With DD-RSH-CAM, we obtain for Cs3NaMoWO8 in P3m1 a calculated E_g of 8.94 eV.
Calculations on GaAl₂BN₄ in I4̄2m with r2SCAN yield an a-axis lattice constant of 4.245 Å, a c of 8.304 Å, a ρ_calc of 4.228 g cm⁻³, an avg. NN distance r_NN of 1.726 Å, a smallest first-neighbour distance of nitrogen of 1.618 Å and a maximum distance from N to its first-shell neighbors of 1.618 Å.
Calculations on CsAlC2S5O in P1 with HSE06 yield a volume of 22.2 Å^3/atom.
Calculations on NiPt2Zn in P4/mmm (on the lattice of NiCu2Zn) with PBEsol yield a density of electronic states g(E) within roughly 0.2 eV on either side of the Fermi level of 0.924 states/eV per atom and a highest spin magnetic moment among all atomic sites of 0.000 Bohr magnetons.
Calculations on sodium diselenide in P6₃/mmc with HSE06 yield a volume of 25.7 Å^3/atom.
With PET-OMat-S (machine-learned potential), we obtain for In3NAs2 in P3m1 (remark: without LO-TO splitting) a highest Γ-point phonon frequency of 459 1/cm.
With PET-OMAD-S (machine-learned potential), we obtain for In₄Sn₄Bi₃Sb in P4̄3m a volume of 32.0 Å^3/atom.
With PBEsol, we obtain for Sr₄Mg₂Sb₃As in Cm a polycrystalline P-wave velocity of 3.865 km s⁻¹, a polycrystalline shear wave velocity of 2.218 km s⁻¹ and a Debye temperature from elastic constants of 231.2 K.
With r2SCAN, we obtain for Ti₂HfBi in P4/mmm (on the lattice of Ti2TaBi) an avg. NN distance r_NN of 2.908 Å and a mean distance d_avg of the 10 nearest atoms from the Hf site of 2.951 Å.
With HSE06, we obtain for NiSc₂SiO₆ in R3̄ a calculated E_g of 5.48 eV.
With PBEsol, we obtain for PtPbBiO₆ in P312 (+2.4% biaxial strain in the (0001) plane) a volume of 14.1 Å^3/atom.
With BEEF-vdW, we obtain for A15 V₃As a lowest optical phonon frequency at Γ (imaginary shown as negative) of 151.3 1/cm.